[r2SCAN meta-GGA] Pt [Fm-3m, #225], Zn substituting for Pt at the (111) coherent twin boundary (remark: this method missed its lab check): change in fault energy per 1% of sites, estimated for a dilute random solid solution = -1.6 mJ/m²
[r2SCAN (VASP)] Al [Fm-3m, #225], Mg substituting for Al at the (111) coherent twin boundary (remark: this method missed its lab check; no larger than its uncertainty): change in fault energy per 1% of sites, estimated for a dilute random solid solution = -0.7 mJ/m²
[r2SCAN meta-GGA] Ir [Fm-3m, #225], Mo_Ir at the (111) intrinsic stacking fault (remark: this method missed its lab check): change in fault energy per 1% of sites, estimated for a dilute random solid solution = -22.4 mJ/m²
[r2SCAN meta-GGA] Cu [Fm-3m, #225], Si_Cu at the (111) intrinsic stacking fault (remark: this method missed its lab check): change in fault energy per 1% of sites, estimated for a dilute random solid solution = -8.7 mJ/m²
[r2SCAN (VASP)] In1 Sb1 [F-43m, #216], Tl_In at the (111) intrinsic stacking fault, charge state 0 (remark: not checked against measurements; no larger than its uncertainty): change in the fault energy per 1% of sites (of the In sites, estimated for a dilute random solution) = 0.1 mJ/m²
[r2SCAN (VASP)] InAs [F-43m], Al on In's site at the intrinsic stacking fault on (111), charge 0 (remark: not checked against measurements; no larger than its uncertainty): change in the fault energy per 1% of sites (of the In sites, estimated for a dilute random solution) = -0.1 mJ/m²
[r2SCAN meta-GGA] Ru [P63/mmc, #194], chromium on a ruthenium site at an I2-type (0001) stacking fault (remark: this method missed its lab check): change in fault energy per 1% of sites, estimated for a dilute random solid solution = -8.3 mJ/m²
[r2SCAN (VASP)] Ag [Fm-3m, #225], Cd_Ag at the (111) intrinsic stacking fault (remark: this method missed its lab check; no larger than its uncertainty): change in fault energy per 1% of sites, estimated for a dilute random solid solution = -0.3 mJ/m²
[r2SCAN meta-GGA] Rh [Fm-3m, #225], S_Rh at the (111) intrinsic stacking fault (remark: this method missed its lab check; a lower structure may be missing): change in fault energy per 1% of sites, estimated for a dilute random solid solution = -11.3 mJ/m²
[r2SCAN meta-GGA] Os [P63/mmc, #194], sulfur on an osmium site at an I2-type (0001) stacking fault (remark: this method missed its lab check; the reference site may not be converged; a lower structure may be missing): change in fault energy per 1% of sites, estimated for a dilute random solid solution = -39.1 mJ/m²
[r2SCAN meta-GGA] Zr [P63/mmc], W on Zr's site at the I2 stacking fault on (0001) (remark: this method missed its lab check; a lower structure may be missing): change in fault energy per 1% of sites, estimated for a dilute random solid solution = -18.1 mJ/m²
[r2SCAN (VASP)] AlSb [F-43m], As on Sb's site at the intrinsic stacking fault on (111), charge 0 (remark: not checked against measurements; no larger than its uncertainty): change in the fault energy per 1% of sites (of the Sb sites, estimated for a dilute random solution) = 0.0 mJ/m²
[r2SCAN (VASP)] GaP [F-43m], Bi on P's site at the coherent twin boundary on (111), a rotation twin, charge 0 (remark: not checked against measurements; no larger than its uncertainty): change in the fault energy per 1% of sites (of the P sites, estimated for a dilute random solution) = -0.1 mJ/m²
[r2SCAN meta-GGA] Au [Fm-3m, #225], Mn_Au at the (111) intrinsic stacking fault (remark: this method missed its lab check): change in fault energy per 1% of sites, estimated for a dilute random solid solution = 0.0 mJ/m²
[r2SCAN (VASP)] Ge [Fd-3m, #227], substitutional Si on the Ge site at the (111) extrinsic stacking fault, charge state 0 (remark: not checked against measurements; no larger than its uncertainty): change in fault energy per 1% of sites, estimated for a dilute random solid solution = -0.2 mJ/m²